Simulation summary

PBEsol predicts that the (010) surface of GeSiN2O (Cc) (8.5 Å film) has an ionization energy of 6.61 eV.
HSE06@PBE predicts that the (001) surface of BaAg2SnSe4 (I222) (12.9 Å film) has an ionization energy of 5.46 eV.
LDA predicts that the (001) surface of YNbO4 (P2/c) (5.3 Å film) has an ionization energy of 7.39 eV.
r2SCAN gives the (11-20) rhombohedral ordered In$_{0.5}$Ga$_{0.5}$As$_{0.5}$Sb$_{0.5}$ surface (R3m) (8.5 Å thick film) an ionization energy of 4.96 eV.